Simulation summary

r2SCAN predicts that monoclinic OsPS in P2₁/c has a density of 9.23 g/cm³, an energy above competing phases of 75 meV/atom and a cohesive energy of 5.36 eV/atom. Experiment gives it a density of 9.24 g/cm³ (arsenopyrite type, 298 K, X-ray density).

HSE06 predicts that tetragonal Ti₂SnO₆ in P4₂/mnm has a theoretical band gap of 3.27 eV.